Simulation summary

Q: What does r2SCAN on HSE06 geometries give for nitrogen-site oxygen in wurtzite aluminum nitride in P6<sub>3</sub>mc (charge 0, spin 1/2, about Cs symmetry, nucleus: Al with 4 N at 1.89 to 1.92 Å, 2.95 Å from the atom with the most spin) (remark: this charge is never the stable one; the isotropic part lacks core polarization)?
A: The isotropic ²⁷Al hyperfine coupling a is -10.6 MHz and the axial ²⁷Al hyperfine coupling b (A∥ = a + 2b) is 3.01 MHz.

Task: estimate the HSE06 result for aluminum-site tin in corundum (alumina) (charge 0, spin 1/2, about C3 symmetry, nucleus: Al with 6 O at 1.82 to 1.99 Å, 3.19 Å from the atom with the most spin, mean of 3 alike) (remark: this charge is never the stable one; the isotropic part lacks core polarization).
Answer: isotropic ²⁷Al hyperfine coupling a -2.80 MHz and axial ²⁷Al hyperfine coupling b (A∥ = a + 2b) 0.44 MHz